Cs2OsCl6 (space group Fm-3m) was studied in PBEsol+SOC, where its largest spin moment on one atom equals 1.050 μB and its largest orbital moment on one atom, in size equals 0.356 μB.
The (100) surface of Pt2NiCu3 (space group C2/m, No. 12) (7.8 Å film) was studied in PBEsol, where its density of states within about 0.2 eV of the Fermi level equals 0.837 states/eV per atom.
Within HSE06, substitutional Ca on the K site (Ca_K) in ordered K0.2Na0.8I (space group Immm, No. 71) (1 in 5) (remark: doubtful) is found to have a substitution energy of 1.47 eV.
A neutral missing Ga atom (v_Ga) (site 6 of 6) in Ga6NP5 (space group P3m1, No. 156) (48-atom cell, from the pure elements) was studied in PET-OMat-S (machine-learned potential), where its defect formation energy equals 3.77 eV.
The (010) surface of ordered Cd0.4Hg0.6S0.6Se0.4 (space group Imm2, No. 44) (4.2 Å film) was studied in HSE06, where its electron affinity equals 3.87 eV.
The (11-20) surface of CsAcSSe (space group R3m, No. 160) (6.7 Å film) was studied in HSE06, where its calculated smallest direct gap equals 2.723 eV.
Within HSE06+D3(BJ), a 2D form of VPtSe3Te (space group Pm, No. 6) (2 layers) is found to have a largest spin moment on one atom of 1.360 μB.
Li substituting for Pd (site 2 of 3) in Mg2Pd3Sn2 (space group R3m) (1 in 12) was studied in SCAN, where its density of states within about 0.4 eV of the Fermi level equals 0.364 states/eV per atom.
Within r2SCAN, Ta2CrFe (space group Pm-3m, No. 221) is found to have a lattice constant a of 6.135 Å, a density of 13.51 g/cm³, a mean distance to the nearest neighbour of 2.654 Å and a mean distance from Cr to its 8 nearest neighbours of 2.659 Å.
Within r2SCAN+SOC, a neutral Sc-on-Mo antisite defect (Sc_Mo) (next to 6 Mo and 2 Sc) in ScMo5 (space group Cmmm, No. 65) (36-atom cell, Sc-rich) is found to have a defect formation energy of 0.78 eV.
Within PET-MAD-S 1.6 (machine-learned potential), ordered FrNa0.5Li0.5Te (space group P-4m2, No. 115) is found to have a volume of 39.1 Å³ per atom.
Within PBEsol, a neutral Y-on-Mg antisite defect (Y_Mg) in MgY3Pd4 (space group P4/mmm, No. 123) (32-atom cell) is found to have a density of states within about 0.4 eV of the Fermi level of 0.534 states/eV per atom.